Calculated properties

an O vacancy near the interface of amorphous Al2O3 on bixbyite In2O3(001), 3.1 Å into the amorphous Al2O3 from interface 2, at a site bonded to 3 Al by TASK (remark: one site in one model; a metastable level in HSE06; the same calculation in HSE06 missed its lab check) -> +1/0 thermodynamic transition level with respect to the VBM of bixbyite In₂O₃ 2.66 eV